Calculated properties

| Formula | Symmetry | Functional | Result |
|---|---|---|---|
| Mg₂Cd₃ZnS₆ | P2/m | PBEsol | average volume per atom 18 A^3/atom |
| VBPO | P4/nmm | PBEsol | reflectivity at 589 nm 46.82 %; n(589 nm) 2.991; extinction coefficient at 589 nm 2.563; n(193 nm) 1.597; extinction coefficient at 193 nm 2.048 |